{"compound": "amorphous gallium zinc oxide with an atomic Ga:Zn ratio of 5:1", "system": "Ga atom (bonded to 5 O at 1.89 to 1.95 Å), undefected host, quenched structure no. 1", "method": "DFT-r2SCAN", "remark": "such values missed their lab check; a learned potential made the glass", "⁷¹Ga quadrupole coupling constant (C_Q) [MHz]": 15.5, "η (EFG)": 0.31}
{"compound": "4H-SiC", "system": "pair made of a Si antisite on the C site and a vanadium atom occupying a Si lattice site, 4H polytype, charge +2, Cs symmetry, local vibrational mode: the highest of 5, mainly a stretch of C-Si", "method": "DFT-r2SCAN", "remark": "may lie within the host's longitudinal optical band", "change in harmonic wavenumber when the defect's silicon-28 atom is replaced by silicon-30 [cm-1]": -7.5, "¹²C→¹³C isotope shift of the harmonic frequency for one C atom 1.77 Å from the defect's Si [cm-1]": -21.5}